Computed values

Crystal & Symmetry & Theory & Remark & Average spin moment per Cr atom including induced moments [μB] \\
\hline
Cr$_3$Ga & Pm$\bar{3}$n, cubic & r²SCAN & With all its spins parallel, the crystal lies 204 meV per spin above this order in r2SCAN, which is far less than in the model. So its spins don't follow the model, and none of these values can be relied on & 3.18 \\